Calculated properties

compound, symmetry, theory, magnetization M [μB/atom]
sodium lead chloride (NaPbCl3), "Pnma, #62", r2SCAN+rVV10, 0.00
NaCl-type lanthanum bismuthide, -, DFT-r2SCAN, 0.00